First-principles data

Ga3Co [P4_2/mnm], (001) slab, top layer Ga, then Ga by r2SCAN -> work function 4.1 eV
ZnNi3Sc4 [P4/mmm], (001) slab, top layer 2 Sc, then 2 Ni by r2SCAN -> work function 3.4 eV
NiZr6As2 [P-62m], (0001) slab, top layer Zr3Ni, then Zr3As2 by r2SCAN -> work function 3.5 eV
Al2V3C [P4_132], (111) slab, top layer V3C, then Al by r2SCAN -> work function 3.8 eV
VNaS2 [R3m], (01-15) slab, top layer VS2, then Na by r2SCAN -> work function 4.5 eV
AlCr2C [R3m], (10-11) slab, top layer Cr, then Al by r2SCAN -> work function 4.3 eV
Hf2CuAu [P4mm], (101) surface, ending in Cu over Au by r2SCAN -> work function 4.3 eV
Cr5UP3 [P2_1/m], (10-1) slab, top layer U, then 2 Cr by r2SCAN -> work function 3.2 eV